First-principles data

free-standing HfO$_{2}$ slab (parent phase: tetragonal P42/nmc, orientation: (101), cation layers: 6), indexed on a 3.6 × 3.6 × 5.2 Å cell, bare, doped with 2 Sc for Hf and 1 O vacancy per 45 Å² cell, dopants in the outermost cation layer by one-shot HSE06 on r²SCAN+rVV10 orbitals and geometries (remark: not checked against measurements; includes the doped film's leaving its phase) -> solution energy (taking up bixbyite Sc2O3 and giving off monoclinic HfO2) -0.748 eV per Sc